DFT results

Ga$_2$TeSe$_2$ (space group I4$_1$md) by the Wannier-Mott model (on r²SCAN's masses and permittivity) => exciton binding energy in the hydrogenic Wannier model 0.0695 eV, a$_{exc}$ (Wannier-Mott) 15.7 Å
α-Bi$_2$O$_3$ by the Wannier-Mott model (on r²SCAN's masses and permittivity) => exciton binding energy in the hydrogenic Wannier model 0.162 eV, a$_{exc}$ (Wannier-Mott) 7.3 Å